We ran ωB97X-D3(BJ) on vapor-phase SiHCl insertion into a bond of MoO2Br2 producing MoO2(SiHBrCl)Br (remark: a species has a lower, rearranged form) and found that its q(Mo) (Hirshfeld, product) is 0.74 e and its q(Si) (Hirshfeld, product) is 0.20 e.